According to HSE06, MgRuAl (space group Amm2) has a D(E) averaged from about 0.2 eV below to about 0.2 eV above E$_F$ of 0.277 states/eV per atom.

At the PBEsol level, LiCo$_3$C (space group Pm$\bar{3}$m) shows a D(E) averaged from about 0.2 eV below to about 0.2 eV above E$_F$ of 0.991 states/eV per atom, a near-E$_F$ spin polarization of -80.87 %, a VRH shear modulus G of 104.4 GPa, an aggregate Young's modulus Y (VRH) of 267.5 GPa, an elastic stiffness constant C$_{11}$ of 444.4 GPa and an elastic stiffness constant C$_{12}$ of 82.95 GPa.

At the LDA level, Sc$_2$HfTiRu$_2$Co$_2$ (space group P4mm) (under +3.38% shear between [001] and [110]) shows a D(E) averaged from about 0.2 eV below to about 0.2 eV above E$_F$ of 0.414 states/eV per atom and a maximum local spin moment of 0.000 Bohr magnetons.

According to r2SCAN, NbRuCo$_4$ (space group F$\bar{4}$3m) has a D(E) averaged from about 0.2 eV below to about 0.2 eV above E$_F$ of 0.841 states/eV per atom, a near-E$_F$ spin polarization of -36.30 % and a maximum local spin moment of 1.808 Bohr magnetons.

At the PBEsol level, ZrPtGe$_2$ (space group P4/nmm) shows a D(E) averaged from about 0.2 eV below to about 0.2 eV above E$_F$ of 0.488 states/eV per atom.

At the r2SCAN level, SbBSe (space group R$\bar{3}$m) shows a D(E) averaged from about 0.2 eV below to about 0.2 eV above E$_F$ of 0.124 states/eV per atom.

According to PBEsol, HfMnPd$_6$ (space group P4/mmm) has a D(E) averaged from about 0.2 eV below to about 0.2 eV above E$_F$ of 0.682 states/eV per atom, a near-E$_F$ spin polarization of 17.92 %, a maximum local spin moment of 3.842 Bohr magnetons, a MAE (positive for easy axis) of -0.007 meV/atom, a volumetric magnetocrystalline anisotropy K$_{mc}$ (positive for easy axis, negative for easy plane) of -0.078 MJ/m³ and an orbital moment m$_{orb}$ of the most strongly magnetic element of 0.017 Bohr magnetons.

At the WC level, Hf2PdSi2 (space group P4/mbm) shows a D(E) averaged from about 0.2 eV below to about 0.2 eV above E$_F$ of 0.352 states/eV per atom.

According to r2SCAN, Au5Cu3 (space group I4mm) (at 2 GPa) has a D(E) averaged from about 0.2 eV below to about 0.2 eV above E$_F$ of 0.259 states/eV per atom.

According to PBEsol, V$_2$MnSn$_5$Si (space group C2) (under biaxial strain of +3.6% in the (001) plane) (remark: doubtful) has a D(E) averaged from about 0.2 eV below to about 0.2 eV above E$_F$ of 0.634 states/eV per atom, a near-E$_F$ spin polarization of -24.01 %, a maximum local spin moment of 2.680 Bohr magnetons, a total energy per atom referenced to zero strain of 16.06 meV/atom and a mean in-plane normal stress in the tension-positive convention of 3.287 GPa.

At the r2SCAN level, ScGaGe (space group Cmcm) shows a D(E) averaged from about 0.2 eV below to about 0.2 eV above E$_F$ of 0.346 states/eV per atom.

According to HSE06, Sn6GeSi3 (space group R3m) has a D(E) averaged from about 0.2 eV below to about 0.2 eV above E$_F$ of 0.059 states/eV per atom.

According to HSE06, Au$_4$Li$_4$Ge (space group I4/mmm) has a D(E) averaged from about 0.2 eV below to about 0.2 eV above E$_F$ of 0.277 states/eV per atom.

At the SG4 level, TiSi (space group Cmmm) (+0.5% uniaxial strain along [001]) shows a D(E) averaged from about 0.2 eV below to about 0.2 eV above E$_F$ of 0.536 states/eV per atom, a Fermi-surface average of v$_F$ of 4.361 10⁵ m/s, a total energy per atom referenced to zero strain of 0.195 meV/atom and a uniaxial stress (+ tensile, − compressive) of 0.934 GPa.

According to GAM, Mn3Fe4 (space group I4/mmm) has a D(E) averaged from about 0.2 eV below to about 0.2 eV above E$_F$ of 1.289 states/eV per atom, a near-E$_F$ spin polarization of 50.79 % and a maximum local spin moment of 2.553 Bohr magnetons.

At the r²SCAN+rVV10 level, FeIr$_8$ (space group I4/mmm) (remark: doubtful: the average over energy may be far from the value at the Fermi level itself, and can even change the other way) shows a D(E) averaged from about 0.2 eV below to about 0.2 eV above E$_F$ of 0.885 states/eV per atom.

At the MS-B86bl level, Mn$_3$CuAl$_4$ (space group Pmmm) (under biaxial strain of -1.2% in the (001) plane) shows a D(E) averaged from about 0.2 eV below to about 0.2 eV above E$_F$ of 0.609 states/eV per atom, a near-E$_F$ spin polarization of -38.20 % and a maximum local spin moment of 2.198 Bohr magnetons.

According to HSE06, LaCoZn$_6$ (space group P4/mmm) (remark: not the ground state) has a D(E) averaged from about 0.2 eV below to about 0.2 eV above E$_F$ of 0.406 states/eV per atom, a near-E$_F$ spin polarization of -6.27 % and a maximum local spin moment of 2.024 Bohr magnetons.

At the LDA level, Sn4C2TeSe (space group P-6m2) (at 3 GPa) shows a D(E) averaged from about 0.2 eV below to about 0.2 eV above E$_F$ of 0.389 states/eV per atom.

At the HSE06 level, Ga$_5$NAs$_3$Sb (space group Cm) (in the In$_5$NAs$_3$Sb lattice) (remark: doubtful: a control may not isolate what it is meant to, or may not be quite as described) shows a D(E) averaged from about 0.2 eV below to about 0.2 eV above E$_F$ of 0.105 states/eV per atom.

According to PBEsol, La$_2$MoO$_2$ (space group I4/mmm) (remark: doubtful: a missing or small moment may come from starting with too little spin, or none) has a D(E) averaged from about 0.2 eV below to about 0.2 eV above E$_F$ of 1.486 states/eV per atom.

According to PBEsol, Rh$_2$CoSn (space group I4/mmm) has a D(E) averaged from about 0.2 eV below to about 0.2 eV above E$_F$ of 1.020 states/eV per atom, a Fermi-surface average of v$_F$ of 2.626 10⁵ m/s, a near-E$_F$ spin polarization of -51.09 %, a maximum local spin moment of 1.703 Bohr magnetons, a MAE (positive for easy axis) of -0.135 meV/atom and a volumetric magnetocrystalline anisotropy K$_{mc}$ (positive for easy axis, negative for easy plane) of -1.514 MJ/m³.

According to rSCAN, Sc$_2$YSe (space group R3m) has a D(E) averaged from about 0.2 eV below to about 0.2 eV above E$_F$ of 1.013 states/eV per atom and a Fermi-surface average of v$_F$ of 1.731 10⁵ m/s.

According to PBEsol, Ge3Pb3C4 (space group R3m) has a D(E) averaged from about 0.2 eV below to about 0.2 eV above E$_F$ of 0.315 states/eV per atom.